Calculated properties

ωB97M-V/SMD//B3LYP-D4 predicts that the breaking of the germanium–oxygen bond of Ge(OH)3-OSiH3, a cluster mimicking the oxide formed from SiGe, by the F⁻ ion in water (with 3 extra explicit water molecules and 1 M etchant, via an associative route) (remark: this method missed its lab check) has a Gibbs free energy of activation ΔG‡ at 25 °C for the greatest climb from the reactants or any previously reached minimum of 54.3 kJ mol⁻¹, a log₁₀(k_TST/s⁻¹) per bond (25 °C, [etchant] = 1 M) of 3.3 and a per-bond log_10(k_TST/L mol⁻¹ s⁻¹) at 25 °C in the dilute limit of 3.3.

r²SCAN-D4/SMD//B3LYP-D4 predicts that the reaction in water of the OH⁻ anion with the silicon nitride model compound Si(NHSiH3)(NH2)2-NHSiH3 to break the Si–N bond (with 3 extra explicit water molecules and 1 M etchant, via an associative route other than the lowest route identified) (remark: this method missed its lab check; ωB97M-V's Si-N barriers are far below those from measured etch rates) has a Gibbs free energy of activation ΔG‡ at 25 °C for the greatest climb from the reactants or any previously reached minimum of 55.8 kJ mol⁻¹.

ωB97M-V/SMD//B3LYP-D4 gives the aqueous TaO(OH)2-OTaO(OH)2 + HF + H3O⁺ reaction (Ta–O cleavage, Ta2O5 cluster model) (3 extra explicit H2O, [etchant] = 1 M (pre-associated), not the lowest path found, metal first coordinates the incoming group) (remark: this method missed its lab check; the metal has fewer neighbors than in many solids, so may react far more easily than its film; the metal may hold too few waters; ωB97M-V's barriers on metals are below measured ones; forms with a further bridge, which can be much lower, were left out) a Gibbs free energy of activation ΔG‡ at 25 °C for the greatest climb from the reactants or any previously reached minimum of 77.7 kJ mol⁻¹.

LC-ωPBE-D3(BJ)/SMD//B3LYP-D4 gives the cleavage of the Si–N bond of the silicon nitride cluster model Si(NH2)2(OH)-N(SiH3)2 by HF in aqueous solution (with 3 extra explicit water molecules and 1 M etchant, via an associative route) (remark: this method missed its lab check; probably overstates the barrier, as another protonated group would leave first; another path, with a much lower barrier, may be taken instead; ωB97M-V's Si-N barriers are far below those from measured etch rates) a Gibbs free energy of activation ΔG‡ at 25 °C for the greatest climb from the reactants or any previously reached minimum of 71.5 kJ mol⁻¹ and a log₁₀(k_TST/s⁻¹) per bond (25 °C, [etchant] = 1 M) of 0.3.